Computed values

When cleavage along the (210) plane of SrO (Fm-3m) (cut between atomic planes 1.15 Å apart, with Sr and O outermost on both sides) is calculated with r2SCAN (remark: on a k-mesh that may miss the band edges), the theoretical bandgap at a rigid opening displacement of 0.15 Å is 3.76 eV, the theoretical bandgap at a rigid opening displacement of 0.3 Å is 3.71 eV, the theoretical bandgap at a rigid opening displacement of 0.45 Å is 3.66 eV, the theoretical bandgap at a rigid opening displacement of 0.6 Å is 3.62 eV, the theoretical bandgap at a rigid opening displacement of 0.8 Å is 3.55 eV and the theoretical bandgap at a rigid opening displacement of 1.05 Å is 3.47 eV.
When CdS (P63mc) (wurtzite structure, in tension along [10-10], other stresses relaxed) is calculated with HSE06 on r²SCAN geometries (remark: on a coarse k-mesh that may miss the band edges), the band gap at the r2SCAN maximum stress is 1.44 eV.
We ran r2SCAN on GeTe (R3m) (polar rhombohedral structure, in compression along [0001], other stresses relaxed) (remark: on a k-mesh that may miss the band edges; past the first instability in r2SCAN) and found that its theoretical band-gap energy at 20% strain in compression is 0.00 eV, its theoretical band-gap energy at 22% strain in compression is 0.00 eV, its theoretical band-gap energy at 24% strain in compression is 0.00 eV, its theoretical band-gap energy at 26% strain in compression is 0.00 eV, its theoretical band-gap energy at 28% strain in compression is 0.00 eV and its theoretical band-gap energy at 30% strain in compression is 0.00 eV.
We ran r2SCAN on cleavage on the (101) plane of HfO2 (P21/c) (baddeleyite structure, axes a < b < c, β = 100°, cut between atomic planes 1.10 Å apart, with O outermost on both sides) (remark: on a k-mesh that may miss the band edges) and found that its theoretical bandgap at a rigid opening displacement of 1.05 Å is 4.30 eV, its theoretical bandgap at a rigid opening displacement of 1.4 Å is 3.98 eV, its theoretical bandgap at a rigid opening displacement of 1.9 Å is 3.26 eV, its theoretical bandgap at a rigid opening displacement of 2.6 Å is 2.72 eV and its theoretical bandgap at a rigid opening displacement of 3.6 Å is 2.53 eV.